{"compound": "Mn2ThO6", "space_group": "P-31m", "method": "r²SCAN+U", "formation enthalpy [eV per atom]": -2.68}
{"compound": "Rb4Sr(O2)3", "space_group": "P-6", "method": "r2SCAN meta-GGA", "formation enthalpy [eV per atom]": -1.26}
{"compound": "Ta4WB5", "space_group": "Cmcm", "method": "DFT (PBE)", "formation enthalpy [eV per atom]": -0.74}
{"compound": "Fe2CrF6", "space_group": "P2", "method": "r²SCAN+U", "formation enthalpy [eV per atom]": -2.54}
{"compound": "Ba3Ho4O9", "space_group": "R32", "method": "DFT (PBE)", "formation enthalpy [eV per atom]": -3.19}
{"compound": "AgIrF8", "space_group": "P4212", "method": "DFT (PBE)", "formation enthalpy [eV per atom]": -1.38}
{"compound": "U2O5", "space_group": "Cmmm", "method": "r²SCAN+rVV10", "formation enthalpy [eV per atom]": -3.45}
{"compound": "Rb2NaGdCl6", "space_group": "P21/c", "method": "r2SCAN meta-GGA", "formation enthalpy [eV per atom]": -2.42}
{"compound": "PbPo", "space_group": "Fm-3m", "method": "r²SCAN+rVV10", "formation enthalpy [eV per atom]": -0.33}
{"compound": "LiBeCr4O8", "space_group": "F-43m", "method": "r²SCAN+U", "formation enthalpy [eV per atom]": -2.37}
{"compound": "Rb2CuMnCl6", "space_group": "R-3m", "method": "r²SCAN+U+rVV10", "formation enthalpy [eV per atom]": -1.65}
{"compound": "CsK2Bi", "space_group": "P63mc", "method": "r²SCAN+rVV10", "formation enthalpy [eV per atom]": -0.50}
{"compound": "CsCN", "space_group": "R3m", "method": "DFT (PBE)", "formation enthalpy [eV per atom]": -0.25, "experiment": "CsCN (Pm-3m): formation enthalpy = -121 kJ/mol (298.15 K)"}
{"compound": "MnGe2", "space_group": "I4/mcm", "method": "r2SCAN meta-GGA", "formation enthalpy [eV per atom]": 0.07}
{"compound": "cubic TiSnO3", "method": "r²SCAN+rVV10", "formation enthalpy [eV per atom]": -2.42}
{"compound": "LiGaI4", "space_group": "P21/c", "method": "HSE06+D3", "formation enthalpy [eV per atom]": -0.84}
{"compound": "Ni4SnP3", "space_group": "Pmn21", "method": "r2SCAN meta-GGA", "formation enthalpy [eV per atom]": -0.40}
{"compound": "Be2(BO3)Br", "space_group": "C2", "method": "r²SCAN+rVV10", "formation enthalpy [eV per atom]": -2.51}
{"compound": "BaIr4B4", "space_group": "P42/n", "method": "DFT (PBEsol)", "formation enthalpy [eV per atom]": -0.40}
{"compound": "Lu2GeO", "space_group": "P4/nmm", "method": "HSE06 hybrid DFT", "formation enthalpy [eV per atom]": -1.93}
{"compound": "CdP4", "space_group": "P21/c", "method": "r²SCAN+rVV10", "formation enthalpy [eV per atom]": -0.14}
{"compound": "WMn2B2", "space_group": "Cmmm", "method": "r2SCAN meta-GGA", "formation enthalpy [eV per atom]": -0.34}
{"compound": "NaV3Se6", "space_group": "Cm", "method": "r2SCAN meta-GGA", "formation enthalpy [eV per atom]": -0.97}
{"compound": "ZrBr", "space_group": "C2/m", "method": "DFT (PBE)", "formation enthalpy [eV per atom]": -0.85}
{"compound": "BaPb2Cl6", "space_group": "P-62m", "method": "r²SCAN+rVV10", "formation enthalpy [eV per atom]": -1.95}
{"compound": "BaCoN", "space_group": "P63/mmc", "method": "r²SCAN+rVV10", "formation enthalpy [eV per atom]": -0.55}
{"compound": "laurite (RuS2)", "method": "r2SCAN meta-GGA", "formation enthalpy [eV per atom]": -0.70, "experiment": "formation enthalpy = -48.1 kcal/mol (298 K)"}
{"compound": "Tl2CaGeTe4", "space_group": "I-42m", "method": "r²SCAN+rVV10", "formation enthalpy [eV per atom]": -0.62}
{"compound": "Ba2AsP5", "space_group": "Cm", "method": "r2SCAN meta-GGA", "formation enthalpy [eV per atom]": -0.78}
{"compound": "Fe(SeO4)(OH)", "space_group": "Cc", "method": "r²SCAN+U", "formation enthalpy [eV per atom]": -1.13}
{"compound": "Mg3In2Si3O12", "space_group": "Ia-3d", "method": "HSE06 hybrid DFT", "formation enthalpy [eV per atom]": -2.50}
{"compound": "YNi2Ge2", "space_group": "I4/mmm", "method": "DFT (PBE)", "formation enthalpy [eV per atom]": -0.70}